Computed values

According to r²SCAN, Pt on Ti's site in tetragonal SrTiO3 (I4/mcm) (charge 0) (remark: such values missed their lab check, which had only other elements) has a mean initial-state Sr 3d binding energy shift of 8 atoms at 3.4 Å from the defect centre, relative to the pristine crystal of 0.08 eV and an initial-state Ti 2p BE shift vs. pristine bulk (one atom, 3.9 Å from defect center) of 0.03 eV.
According to r²SCAN, a Ga atom (bonded to 4 O; 3.93 Å from the defect) at an O vacancy (charge +2; the missing O was bonded to 1 Ga and 2 Zn; nearest metals Zn at 2.0 Å, Ga at 2.0 Å, Zn at 2.2 Å, Ga at 3.2 Å and Zn at 3.2 Å) in amorphous Ga-Zn oxide (Ga:Zn = 1:2) (remark: not checked against measurements; a learned potential made the glass; includes a lasting rearrangement of the glass; without the cell's charged background, about 0.2 eV higher per unit of positive charge; with the core hole its sign may differ) has a Ga 1s XPS binding energy shift (initial-state approximation) referenced to the mean of all Ga sites in the defect-free film of 0.25 eV and an initial-state contribution to the Ga 1s binding energy shift, referenced to the same atom with no defect present of 0.02 eV.
At the r²SCAN level, vacancy-mediated migration of lithium in molybdenum mononitride (Pnma) (replacing molybdenum, paired with a molybdenum vacancy, with b < c < a) (remark: not checked against measurements; the perfect host can distort, which makes this less sure; a structure wasn't relaxed in its final electronic state; activation energies built on it missed their lab check) shows a migration barrier E_m (∥ [010]) of 2.36 eV, an upper-bound migration barrier for diffusion in the (100) plane of 2.66 eV, an upper bound on the migration barrier for three-dimensional diffusion of 3.25 eV and a maximum saddle-point energy of the dopant-moving jumps, with the lowest dopant–vacancy pair as zero of 0.92 eV.
At the r2SCAN+rVV10 level, acetylacetone (enol) adsorbed on bare Ge(111), with adatoms and rest atoms (2×2) (associative (non-dissociative) adsorption at 0.60 nm⁻²) (remark: this method missed its lab check) shows an adsorption energy, negative when adsorption is favourable of -0.70 eV.
At the RPBE//rev-vdW-DF2 level, Rh(C5H5) fragments adsorbed on Rh(100) (surface cell area 1.82 nm²) (remark: not checked against measurements; lies above a mixture of thinner and denser layers in rev-vdW-DF2) shows a mean reaction energy per adsorbate for forming the adlayer from Rh(s), CH4(g) and H2(g), at 2.2 nm⁻² of 6.03 eV.
At the HSE06 on r2SCAN geometries level, a Zn atom (neighbours O at 2.11, 2.14, 2.15, 2.23 and 2.26 Å; H at 1.80 Å; nearest metal Zn at 3.10 Å; 1.8 Å from the defect) at an O vacancy holding one H (charge -1; as H on metal; the missing O was bonded to 2 In, 1 Ga and 1 Zn; nearest metals Zn at 2.0 Å, Ga at 2.1 Å, In at 2.3 Å, In at 2.5 Å and In at 3.2 Å) in non-crystalline In–Ga–Zn oxide with [In]:[Ga]:[Zn] = 3:1:1 (remark: such values missed their lab check; a learned potential made the glass; it may ionize in a larger cell; metals trap two of the electrons, and in HSE06 such forms are almost never as stable as charge +1) shows a ⁶⁷Zn C_Q of -8.0 MHz and a quadrupole asymmetry parameter η of 0.64.
At the r2SCAN on r2SCAN+rVV10 geometries level, an O atom (bonded to H and O, and to In of the surface) of intact adsorbed H2O2 on clean InP(110) (0.68 nm⁻² coverage) (remark: at best metastable, as a reacted form is lower) shows a ground-state Bader charge of O of -0.70 e.
According to RPBE//rev-vdW-DF2, CHCCC* → CCCC* + H* on the Sc/Si-terminated ScSi(010) surface (lattice constants c < a < b) has a forward activation barrier from the adsorbed reactant of 1.50 eV.